Calculated properties

With r2SCAN meta-GGA, we obtain for IrPdCo2Si2 [P4mm] an electronic density of states near the Fermi level (within about 0.4 eV) of 0.635 states/eV per atom, a spin polarization ratio near the Fermi energy of -57.07 %, a G_VRH of 69.76 GPa, a Young's modulus (Voigt–Reuss–Hill average) of 189.3 GPa, an elastic constant C11 of 289.6 GPa and an elastic constant C12 of 172.7 GPa. With optB86b-vdW, we obtain for Sn2S3Te [P1] an electronic density of states near the Fermi level (within about 0.4 eV) of 0.183 states/eV per atom. With TM, we obtain for a neutral Nb antisite on the Mo site (Nb_Mo) in NbVMo8Si6 [C2] (supercell size: 32 atoms) an electronic density of states near the Fermi level (within about 0.4 eV) of 0.617 states/eV per atom. With HSE06 hybrid DFT, we obtain for Pt replacing Ir (Pt_Ir) in IrCoGe4 [P4/mmm] (1 out of 4) an electronic density of states near the Fermi level (within about 0.4 eV) of 0.253 states/eV per atom. With GGA-PBEsol, we obtain for Mg4Hf4Sb3As [Amm2] an electronic density of states near the Fermi level (within about 0.4 eV) of 0.430 states/eV per atom, a G_VRH of 39.45 GPa, a Young's modulus (Voigt–Reuss–Hill average) of 101.2 GPa, a Γ-point frequency of the computational cell's topmost phonon branch of 263.8 cm^-1, a mixing energy relative to MgHfSb and MgHfAs in the I4/mmm structure of 12.62 meV/atom and a polycrystalline Poisson's ratio ν (Hill average) of 0.283. Calculations on Ag replacing Pd (Ag_Pd) in Sc5Pd4Si6 [Immm] (doped with 8.33% silver) with r2SCAN+D3(BJ) yield an electronic density of states near the Fermi level (within about 0.4 eV) of 0.288 states/eV per atom. With GGA-PBEsol, we obtain for As replacing Si (As_Si) (site 2 of 2) in Ti5Si4 [P41212] (1 out of 16) an electronic density of states near the Fermi level (within about 0.4 eV) of 0.601 states/eV per atom. Calculations on Fe replacing vanadium (Fe_V) (6-fold site) in V7Ni6 [R-3m] (1 out of 28) with HSE12s yield an electronic density of states near the Fermi level (within about 0.4 eV) of 0.727 states/eV per atom.